With PBEsol, we obtain for the band of the O-H stretch of weakly hydrogen-bonded OH bonded to Si (the lower in wavenumber of 2 such; one mode per cell) at the reacting site before the step O-H* + GaMe3 → O-GaMe2* + CH4 on hydroxylated α-cristobalite SiO2(101) (single silanols, 4.9 OH/nm²) (simulation cell of 1.6 nm²) (remark: not checked against measurements; rough, from few k-points) an infrared intensity (per cell, summed over both in-plane directions) of 540 km/mol.